DFT results

Within r²SCAN+rVV10, polar orthorhombic (Pca21) Hf0.5Zr0.5O2 with La on 6.25% of the cation sites and compensating vacancies on 1.56% of the O sites (uniform switching with polar-spacer interchange, (001) film, ε_biax = 0%, one quasirandom Hf15Zr15La2O63 cell) (remark: not checked against measurements) is found to have a total energy change on polarization reversal with the dopant configuration frozen of 30.4 meV per formula unit and a spontaneous polarization Ps (half the switched charge along c) of 45.9 μC/cm².
N2O on a (2×2)-O overlayer at fcc hollows on Ir(111), θ_O = 1/4 ML (coverage 0.98 per nm², reacted: split into N2 (on Ir) and O (on Ir), 1 N-O bond opened) was studied in rev-vdW-DF2 (remark: not checked against measurements; other products may be lower), where its ΔE_ads, reactive, from the gas phase (exothermic < 0) equals -2.11 eV.
PtPb3Bi [P4_2/mnm] (crystal structure from r2SCAN) was studied in r²SCAN + Boltzmann transport with a constant mean free path (remark: this method missed its lab check; without dispersion, so weakly bound layers or chains may lie too far apart; the mean Hall coefficient's sign depends on the scattering that is assumed; the bands' parts of the mean Hall coefficient nearly cancel, so unequal scattering could change even its sign), where its ordinary low-field Hall coefficient RH for B ∥ a at 295 K (negative for electrons) equals 1.40 ×10⁻¹⁰ m³/C, its ordinary Hall resistivity per unit field ρH/B at 295 K for weak B along c (negative for electron-like conduction) equals -2.36 ×10⁻¹⁰ m³/C and its direction-averaged ordinary low-field Hall coefficient RH at 295 K (negative for electrons) equals 0.145 ×10⁻¹⁰ m³/C.
Within RPBE//rev-vdW-DF2, the dissociation step *CH3C → *CH3 + *C on the Si-terminated (110) facet of Mo3Si is found to have an activation barrier relative to the adsorbed reactant of 1.93 eV.
Within detailed balance with unit sticking on r²SCAN+rVV10//rev-vdW-DF2, Ru(PhEt)(chd) adsorbed on Ru(10-15) (PhEt: ethylbenzene, chd: 1,3-cyclohexadiene) (remark: the same calculation in rev-vdW-DF2 missed its lab check on binding energies; a bond is so stretched that an adsorbate may be little more than its pieces; some starts fell apart, so it may be short-lived) is found to have a log10(k_des/s⁻¹) at 200 °C of -47.9, a log10(k_des/s⁻¹) at 300 °C of -36.2 and a log10(k_des/s⁻¹) at 400 °C of -28.1.
Mn on Y's site in YAl3N4 [Cm] (an ordered alloy) was studied in DD-RSH-CAM, where its r_min(Mn–N), charge state q = +3 equals 1.82 angstrom, its Mn off-site displacement, q = +3 equals 0.02 angstrom, its r_min(Mn–N), charge state q = +1 equals 1.88 angstrom, its Mn off-site displacement, q = +1 equals 0.03 angstrom, its r_min(Mn–N), charge state q = 0 equals 1.90 angstrom and its Mn off-site displacement, q = 0 equals 0.04 angstrom.
Within PBEsol ΔSCF on r²SCAN+rVV10 geometries, a Ga atom (bonded to 3 Cl, and to N of the surface) of intact adsorbed GaCl3 on β-Si3N4(0001) with 6.0 NH2 and 6.0 NH per nm² (coverage 0.67 per nm²) (remark: its lab check passed, but had no case like this; its calibration, in a metal, may not carry over) is found to have an EB(Ga 2p3/2) (adsorbate-free surface E_vac = 0, calibrated to one experimental line) of 1122.22 eV.
A surface Zn atom (bonded to 3 O and 2 F; 1.1 Å below the surface's top heavy atom; one of 6 alike) of fluorinated wurtzite ZnO(0001), with 5.6 bridging F per nm² was studied in PBEsol ΔSCF on r²SCAN+rVV10 geometries (remark: its lab check passed, but had no case like this; the slab has an unscreened polarization field; the slab's own field lowers the top's lines by roughly 0.2 eV against the substrate's), where its Zn 2p3/2 chemical shift referenced to the substrate's own Zn 2p3/2 line equals 0.39 eV.
Within PBEsol on rescaled r²SCAN geometries, the C interstitial in iridium monosilicide (IrSi) [Pnma] (CH4/H2 atmosphere at 1 bar per gas, in the absence of compound formation) (remark: not checked against measurements) is found to have a log10 of the equilibrium concentration of dissolved C in atoms per host atom at 100 °C of -42.3, a log10 of the equilibrium concentration of dissolved C in atoms per host atom at 400 °C of -21.2 and a log10 of the equilibrium concentration of dissolved C in atoms per host atom at 800 °C of -11.2.
Within hybrid DFT (HSE06), the Zn interstitial in wurtzite cadmium(II) selenide (remark: a further charge may be stable; a lower state may be missing; the guest may have taken a host atom's site; this method missed its lab check) is found to have a highest stable defect charge state of 2 e.
polar o-ZrO2 with 6.25% of the cations replaced by Ce (on a (001) polar-phase template at +1% epitaxial strain, in its own energetically favored orientation, one Zr30Ce2O64 quasirandom configuration) was studied in r²SCAN+rVV10 (remark: not checked against measurements), where its pseudocubic short-axis length equals 5.060 angstrom, its median of the three pseudocubic lattice parameters equals 5.139 angstrom and its maximum pseudocubic lattice parameter equals 5.341 angstrom.
polar orthorhombic (Pca21) Hf0.5Zr0.5O2 with Ga on 12.5% of the cation sites and Ta on 12.5% of the cation sites (σ = 0, Hf12Zr12Ga4Ta4O64 SQS (one configuration), homogeneous P reversal through Pbcm, O anions traversing the metal planes) was studied in r²SCAN+rVV10 (remark: this method missed its lab check; real films switch at far lower fields), where its intrinsic coercive field for forward switching, from the steepest slope of the energy path equals 13.9 MV/cm and its intrinsic coercive field from the maximum slope of the switching path, backward equals 14.7 MV/cm.
The reaction O-H* + Ru(EtCp)2 → O-Ru(EtCp)* + EtCpH (Ru(EtCp)2 = bis(ethylcyclopentadienyl)ruthenium) at a full inhibitor layer of trimethoxy(propyl)silane (bound by Si(nPr)(OMe)3 + H* → SiC5H13O2* + CH4O; 1.6 per nm²), less one molecule per cell, on non-crystalline Ta2O5 with 4.7 surface OH groups per square nanometer (supercell area 1.27 nm², p_gas = 10 Pa) was studied in transition-state theory on HSE06-D3(BJ)//r²SCAN+rVV10 (remark: not checked against measurements; from a constrained structure, not a true saddle; one patch of a glass that a learned potential made; the slab has a lower form; with estimated vibrations), where its Arrhenius activation energy of the reaction from the adsorbed state at 250 °C equals 1.09 eV, its lg(k/s⁻¹) for the reaction starting from the adsorbed state, 250 °C equals 1.6, its log10 of the back-reaction rate constant in s⁻¹ at 250 °C equals 11.6 and its log₁₀ of the forward reaction rate per surface site (s⁻¹) at 250 °C, back reaction ignored equals -1.3.
Within rev-vdW-DF2//r²SCAN+rVV10, the reaction SiCl2(g) + Cl* → SiCl3* (insertion in a surface bond) at a surface Ge atom on chlorine-passivated germanium (111) surface (1.25 nm² surface cell) (remark: not checked against measurements) is found to have an activation barrier relative to the adsorbed state of 0.46 eV, a transition state energy with respect to the isolated reactants of 0.21 eV, a reverse barrier height Eb,rev of 1.56 eV and an overall activation energy, largest rise from any state to a later one of 0.46 eV.
Within DFT (r2SCAN), the (111) face of titanium mononitride (TiN) [Fm-3m] (relaxed 1×1 slab with N and Ti terminations, thickness 17.1 Å, interlayer spacing at the cut 1.22 Å, N-terminated side, Ti at a depth of 0.76 Å from the outermost atom) (remark: r2SCAN probably overstates the clean faces' magnetism) is found to have an outward relaxation relative to the bulk-terminated position of 0.23 angstrom, an in-plane displacement from the bulk position of 0.00 angstrom, a partial charge from Bader analysis of 2.00 e, a shortest titanium-nitrogen distance of 1.887 angstrom and an on-site magnetic moment m of 0.00 μ_B.
An H on metal at an O vacancy holding two H (charge +2) in a-InGaZnO4 (cooling rate 3 K/ps) was studied in DFT (r2SCAN) (remark: such values missed their lab check, which had only other elements; a learned potential made the glass; some sites include a lasting rearrangement of the glass), where its mean abs(C_Q) for ²H over 7 sites equals 0.063 MHz, its magnitude of the ²H NQCC C_Q, lowest of 7 sites equals 0.050 MHz, its ²H nuclear quadrupole coupling constant C_Q (absolute value, maximum over 7 sites) equals 0.079 MHz and its standard deviation (1σ) of the magnitude of the ²H quadrupolar coupling constant C_Q over 7 sites equals 0.011 MHz.
Within r²SCAN+rVV10, the band of the Si-Si stretch of SiH2 bonded to two Si (mixed with the motion of the slab's own bonds; the higher in wavenumber of 2 such; one mode per cell) at the reacting site before the step SiH2* → Si* + H2(g) (bridging the two atoms of one dimer (Si and Si)) on (001)-oriented silicon (2×1 surface, bare apart from the active site) (cell area 2.4 nm²) (remark: not checked against measurements; this method's intensities are noisy on Si and Ge, and weak ones by twofold or more) is found to have an IR intensity per cell from the dynamic dipole normal to the surface of 0.3 km/mol.
Within r²SCAN ΔSCF, S on O's site next to interstitial F in alpha-quartz SiO2 [P3221] (charge -1, atom: S with 2 Si at 2.03 to 2.30 Å, part of the defect) (remark: such values missed their lab check, which had only other elements) is found to have a S 2p core-level shift with respect to S_O in the 0 charge state of -2.21 eV, a S 2p BE shift due to initial-state effects, relative to the S-on-O defect at q = 0 of -2.08 eV and a final-state contribution to the S 2p core-level shift relative to S on the O site in charge state 0 of -0.13 eV.
Within DD-PBE0 on HSE06 geometries, the Fe interstitial in m-hafnium dioxide (charge +3, spin 3/2, about Ci symmetry, nucleus: O with 4 Hf at 2.16 to 2.28 Å, 2.58 Å from the atom with the most spin, mean of 2 alike) is found to have an isotropic ¹⁷O HFCC of -5.08 MHz, an anisotropic part b of the ¹⁷O hyperfine interaction (A∥ = a_iso + 2b) of -2.11 MHz, a ¹⁷O CQ of 1.38 MHz and a local spin population from Voronoi analysis of 0.028 electrons.
AlH2(N(CH3)2) on the Al/Rh termination of RhAl(110) was studied in RPBE//rev-vdW-DF2 (remark: the same calculation in rev-vdW-DF2 missed its lab check), where its E_ads (negative if bound) equals -2.53 eV and its energy of formation from Al(s), CH4(g), NH3(g) and H2(g) equals 0.23 eV.
the reaction Al(CH3)3(g) + 1/3 [CuI]3(g) → Cu(s) + Al(CH3)2I(g) + CH3(g) was studied in r²SCAN+rVV10//rev-vdW-DF2 (remark: this method missed its lab check, putting depositions too far uphill), where its ΔE_rxn (electronic) equals 0.52 eV, its reaction free energy ΔG(T = 200 °C, pi = 1 bar for each gas) equals 0.04 eV, its reaction free energy ΔG(T = 300 °C, pi = 1 bar for each gas) equals -0.05 eV and its reaction free energy ΔG(T = 400 °C, pi = 1 bar for each gas) equals -0.13 eV.
the gas-phase dissociative ionization e⁻ + Ge(NHMe)(NEtMe) → Ge(NEtMe)⁺ + NHMe + 2 e⁻ was studied in B2GP-PLYP-D3(BJ)//ωB97X-D3(BJ) (remark: not checked against measurements), where its thermodynamic energy threshold E_thr at 0 K equals 9.51 eV.
the reaction Co(CH3CH(CH2)NC(CH3)NCH(CH3)CH3)(iPr-amd)* → Co(iPr-amd)* + CH3CH(CH2)NC(CH3)NCH(CH3)CH3* on Co/Si-terminated CoSi(100) (iPr-amd: N,N'-diisopropylacetamidinate) was studied in rev-vdW-DF2 (remark: this method puts whole depositions too far uphill), where its reaction energy with each species adsorbed separately equals -0.63 eV.
Within DFT (r2SCAN), an As atom occupying a N lattice site in cubic boron nitride (uncharged) is found to have an onsite force constant Φii of the arsenic atom along any direction of 51.4 eV/Å².